Compound & Space group & System & Theory & Result \\
\hline
Ca6PtAg3 & P21/m & - & DFT (r2SCAN) & mean Bader charge (Ca) 1.27 e; mean Bader charge (Pt) -2.29 e; mean Bader charge (Ag) -1.77 e \\
monoclinic ordered BaAu$_{3}$Ga$_{0.5}$Al$_{0.5}$ & #12 & - & DFT (r2SCAN) & mean Bader charge (Ba) 1.42 e; mean Bader charge (Au) -0.90 e; mean Bader charge (Ga) 0.58 e; mean Bader charge (Al) 1.97 e \\
hexagonal zirconium indium tin carbide Zr$_{4}$InSnC$_{2}$ & #187 & 119Sn Mössbauer parameters & DFT (r2SCAN) & isomer shift against CaSnO3 or SnO2 (Sn) 2.09 mm/s; quadrupole splitting (Sn) 2.68 mm/s; field gradient Vzz (Sn) -32.3 ×10²¹ V/m²; field gradient's asymmetry (Sn) 0.00 \\
Ca2Ag5Zn5 & Pmmm & - & DFT (r2SCAN) & interband ε2 (0.5 eV) 71; interband ε2 (0.75 eV) 42; interband ε2 (1 eV) 23; interband ε2 (1.25 eV) 14; interband ε2 (1.5 eV) 12; interband ε2 (2 eV) 7.8 \\
Sr2IrBiN & P4/mmm & - & r2SCAN+rVV10 & colour CIELAB (L*) 74; colour CIELAB (a*) 1; colour CIELAB (b*) 6; colour CIELAB (C*) 6 \\
monoclinic cesium silver gold iodide Cs$_{4}$AgAuI$_{2}$ & #10 & - & r2SCAN+rVV10 & mean Bader charge (Cs) 0.78 e; mean Bader charge (Ag) -0.71 e; mean Bader charge (Au) -0.80 e; mean Bader charge (I) -0.81 e \\
rhombohedral Na$_{3}$In$_{3}$GeI$_{8}$ & #166 & - & r2SCAN+rVV10 & volume 38.4 Å³ per atom \\
orthorhombic vanadium indium carbide V$_{3}$InC & #63 & - & DFT (r2SCAN) & energy of formation -0.28 eV per atom \\